NbZr₅C₅ (No. 12)
functional: r2SCAN
compression modulus: 213 GPa

Ce₂Tl₅F₁₂ (No. 12)
functional: r2SCAN+U
nearest-neighbour bond length d(Ce–F): 2.26 Å
nearest-neighbour bond length d(Tl–F): 2.60 Å

YMg6Ag4 (P-6m2)
functional: r2SCAN
imaginary part of the interband dielectric function at 3 eV: 8.6
imaginary part of the interband dielectric function at 5 eV: 2.3

ordered Cs₀.₅Rb₀.₅CaSb (No. 99)
functional: HSE06
calculated direct band gap: 2.34 eV
calculated E_gap with SO coupling: 2.15 eV
calculated SOC-corrected minimum direct gap: 2.24 eV

AlNi₃Y₃ (No. 63)
functional: r2SCAN
free-carrier plasma frequency: 3.03 eV
RMS Fermi velocity: 2.95 ×10⁵ m/s
λ × ρ0: 17.7 ×10⁻¹⁶ Ω m²
lowest plasma frequency ωp: 2.48 eV
Drude plasma energy (maximum over directions): 3.83 eV
resistivity–mean free path product along the best axis: 12.7 ×10⁻¹⁶ Ω m²

Au₅Pd₂V (No. 55)
functional: r2SCAN
volume per atom: 16.5 Å³ per atom

SnPd₅Mg₄ (No. 123)
functional: r2SCAN
⟨q_Bader⟩(Mg): 1.58 e
⟨q_Bader⟩(Pd): -1.37 e
⟨q_Bader⟩(Sn): 0.50 e

CsPaB2O6 (Pmn21)
functional: r2SCAN
volume per atom: 17.2 Å³ per atom

MgZr5N6 (C2/m)
functional: r2SCAN
imaginary part of the interband dielectric function at 3 eV: 2.0
imaginary part of the interband dielectric function at 5 eV: 4.1

Sc4MgCuGa2 (R-3m)
functional: r2SCAN
mean Bader atomic volume of scandium: 12.8 Å^3
mean Bader atomic volume of magnesium: 8.7 Å^3
mean Bader atomic volume of copper: 23.9 Å^3
mean Bader atomic volume of gallium: 34.0 Å^3

KCaBr3 (Cmcm)
functional: r2SCAN + SOC
valence-band spin splitting: 0.00 meV
linear-in-k valence-band spin-splitting parameter: 0.00 eV Å
spin splitting of the conduction band: 0.00 meV
conduction-band spin-splitting constant α: 0.00 eV Å

NpAg₂SrBr₈ (No. 2)
functional: r2SCAN+U
E_f: -1.41 eV atom⁻¹

PdYLa (No. 14)
functional: r2SCAN
elastic modulus c46: -0.2 GPa

FeCrP₂O₈ (No. 146)
functional: r2SCAN+U
spontaneous magnetization: 0.055 T

Cr₃TlO₈ (No. 147)
functional: r2SCAN+U
net magnetization: 0.25 μ_B/atom

GaAg₁₀Mg₆ (No. 162)
functional: r2SCAN
DOS at the Fermi level: 0.31 per eV per atom

MgHf2ZrIr4 (R-3m)
functional: r2SCAN
CIE 1976 lightness: 69
a*: 7
CIELAB b* (+ yellow, − blue): 2
CIELAB chroma: 7

GaKRb₂As₂ (No. 72)
functional: HSE06
calculated direct band gap: 1.27 eV
calculated E_gap with SO coupling: 1.23 eV

Ti3Ru2 (P4/mmm)
functional: r2SCAN
G-modulus: 97.7 GPa
tensile modulus: 250 GPa
Poisson's ratio: 0.28
theoretical density: 7.69 g/cm3
bulk modulus B: 190 GPa
universal anisotropy index (5G_V/GR + KV/KR − 6): 0.27

K2HgSnSe4 (I-42m)
functional: r2SCAN+rVV10
E above hull: 0.0 meV/atom
cohesive energy per atom: 2.99 eV atom⁻¹
theoretical density: 5.28 g/cm3
SOC-corrected formation energy: -0.879 eV atom⁻¹
measured: K2HgSnSe4 (tetragonal): density = 5.237 g/cm³ (203 K, X-ray density)

BaSb₂F₁₂ (No. 2)
functional: r2SCAN+rVV10
mean Bader atomic volume of barium: 22.9 Å^3
mean Bader atomic volume of antimony: 8.2 Å^3
mean Bader atomic volume of fluorine: 14.0 Å^3

SnS (No. 129)
functional: r2SCAN + SOC
valence-band spin splitting: 0.00 meV
linear-in-k valence-band spin-splitting parameter: 0.00 eV Å
spin splitting of the conduction band: 0.00 meV
conduction-band spin-splitting constant α: 0.00 eV Å

ZnPt₆Ni₂ (No. 136)
functional: r2SCAN
principal component of the electric field gradient at the nickel site: 5.02 ×10²¹ V/m²
EFG asymmetry parameter η at the Ni site: 0.53
Ni NQCC (absolute value): 19.7 MHz
highest Ni NQR frequency: 10.3 MHz
principal component of the electric field gradient at the zinc site: -2.33 ×10²¹ V/m²
EFG asymmetry parameter η at the Zn site: 0.30

RuNi₂ScB (No. 123)
functional: r2SCAN
imaginary part of the interband dielectric function at 3 eV: 17
imaginary part of the interband dielectric function at 5 eV: 7.6